* CI3F3Ge in C2/m: SOGGA11 theoretical band gap 2.6 eV
* Ti2Si3C5 in I-4m2: MACE-MPA-0 (machine-learned potential) (remark: without LO-TO splitting) ω_max(Γ) 698 cm^-1
* La2BiTe in Cmme: HSE06 E_f -1.6 eV/atom
* VSn2Se6 in C2/m, +1% axial strain in the [010] direction: rev-vdW-DF2 magnetic moment per atom 0.1 μ_B/atom
* PtCuF4 in Immm: PBEsol E_f -1.2 eV/atom
* SrPb2SnTe3S in Pm, +1% axial strain in the [100] direction: PBEsol theoretical min. direct gap 0.681 eV
* Si2CGe in Pmc21: AM05 atomic volume 15 A^3/atom
* SiO2 (silica) in P1: G0W0+BSE lowest direct exciton binding energy 1.739 eV, refractive index at λ = 589 nm from the Bethe–Salpeter equation 1.407 [observed: SiO2 (quartz, P3121): refractive index = 1.54 (natural); SiO2 (α-quartz, P3121): exciton binding energy = 0.6 eV (single crystal, approximate, absorption edge minus first exciton peak)]
* Co4Al3Si in P4/mmm: r²SCAN magnetic moment per atom 0.2 μ_B/atom
* HgV2O6 (mercury(II) metavanadate) in Amm2: B3PW91 theoretical min. direct gap 3.095 eV
* CoAg6Al in P4/mmm, +2.25% isotropic strain within the (001) plane: EAM (force field) atomic volume 16 A^3/atom
* GaAl6Sb4As3 in R3m: HSE06 atomic volume 26 A^3/atom